Sr2Pt2Zn3 (C2/m) | r2SCAN meta-GGA | C11 96.4 GPa | C12 39.1 GPa | C13 38.2 GPa | C22 127 GPa | C23 76.8 GPa | C33 98.3 GPa
C20H32O2Si4 (P-1) | r2SCAN+rVV10 | O 2p orbital occupancy per atom 5.1 | occupied O 2p band center relative to the valence band maximum -3.47 eV
TlPuSn2I8 (P2/m) | r2SCAN+U | Sn 5s orbital occupancy per atom 2.0 | occupied Sn 5s band center relative to the valence band maximum -5.66 eV | Sn 5p orbital occupancy per atom 1.6 | I 5p orbital occupancy per atom 5.2 | occupied I 5p band center relative to the valence band maximum -1.92 eV
Rb3Sr2US6 (C2/m) | r2SCAN+rVV10 | depth of the opposite-spin VBM below the overall VBM 0.62 eV | E_CBM(opposite spin) − E_CBM 0.44 eV
AgZn3Ga (Cmcm) | r2SCAN meta-GGA | principal EFG component Vzz at the Ag site 1.09 ×10²¹ V/m² | EFG asymmetry parameter η at the Ag site 0.01 | principal EFG component Vzz at the Ga site 6.37 ×10²¹ V/m² | EFG asymmetry parameter η at the Ga site 0.18 | abs(CQ) for Ga 26.4 MHz | highest Ga NQR frequency 13.2 MHz
Y3Sc (P-6m2) | r2SCAN meta-GGA | ε2^inter(3 eV) 9.8 | ε2^inter(5 eV) 4.0
TaV (P63/mmc) | r2SCAN meta-GGA | average Bader volume of Ta 18.5 Å^3 | average Bader volume of V 13.0 Å^3
Ni3ZnGa2 (P4/mmm) | r2SCAN meta-GGA | DOS at the Fermi level 0.46 per eV per atom
Y2ScAu6 (C2/m) | r2SCAN meta-GGA | Y 4d orbital occupancy per atom 2.3 | barycentre of the filled part of the Y 4d band referenced to the Fermi energy -2.93 eV | Sc 3d orbital occupancy per atom 1.8 | barycentre of the filled part of the Sc 3d band referenced to the Fermi energy -2.58 eV | Au 5d orbital occupancy per atom 9.6 | barycentre of the filled part of the Au 5d band referenced to the Fermi energy -4.78 eV
La4RuIn2 (P21/m), 99Ru Mössbauer resonance | r2SCAN meta-GGA | Ru isomer shift relative to Ru metal -0.02 mm/s | quadrupolar coupling constant at the Ru nucleus 1.29 mm/s | principal EFG component Vzz at the Ru site 16.7 ×10²¹ V/m² | EFG asymmetry parameter η at the Ru site 0.47
KLi2SnF8 (P-1) | r2SCAN meta-GGA | mh at 14° to [100] 12 m_0 | effective hole mass along a direction 23 degrees from the crystallographic b axis 50 m_0
LaCu2P2 (I4/mmm) | r2SCAN meta-GGA | C11 209 GPa | C12 43.7 GPa | C13 79.1 GPa | C33 123 GPa | C44 35.9 GPa | C66 48.4 GPa